Computed values

missing oxygen atom near the interface of o-HfO₂(100) on a-Al₂O₃, site in the amorphous Al₂O₃ film, 5.1 Å off interface 2, CN = 3 (Al) by HISS (remark: one site in one model; shallow levels aren't counted; a lower structure may be missing) → thermodynamically stable charge state at E_F = E_VBM of orthorhombic HfO₂ 2 e, stable charge state with the Fermi level at the CBM of orthorhombic HfO₂ 0.00 e